{"compound": "SnZnS2", "space_group": "R3m", "system": "+2.4% biaxial strain in the (0001) plane, other dimensions held", "method": "rev-vdW-DF2", "remark": "doubtful", "mean in-plane stress, positive in tension [GPa]": 2.476}
{"compound": "SiGe₁₅", "space_group": "P3m1", "system": "+2% biaxial strain in the (0001) plane", "method": "PBEsol", "mean in-plane stress, positive in tension [GPa]": 2.964}
{"compound": "ScLuO₃ (scandium lutetium oxide)", "space_group": "P3m1", "system": "+1.2% biaxial strain in the (0001) plane", "method": "PBE", "mean in-plane stress, positive in tension [GPa]": 3.420}
{"compound": "Ge₂STe", "space_group": "Pm", "system": "-1.6% biaxial strain in the (100) plane", "method": "PBE", "mean in-plane stress, positive in tension [GPa]": -1.157}
{"compound": "SiGeC14", "space_group": "Imm2", "system": "-1.5% biaxial strain in the (001) plane", "method": "PBE", "mean in-plane stress, positive in tension [GPa]": -12.08}
{"compound": "SnSi2CGe2", "space_group": "I-4m2", "system": "+1.6% biaxial strain in the (001) plane", "method": "PBEsol", "mean in-plane stress, positive in tension [GPa]": 1.391}
{"compound": "CoPt₂NiSi₄ (cobalt platinum nickel silicide)", "space_group": "Pm", "system": "-3% biaxial strain in the (010) plane", "method": "r2SCAN", "mean in-plane stress, positive in tension [GPa]": -7.872}
{"compound": "beta-Sn3N4", "space_group": "P63/m", "system": "-2% biaxial strain in the (0001) plane", "method": "r2SCAN", "mean in-plane stress, positive in tension [GPa]": -4.673}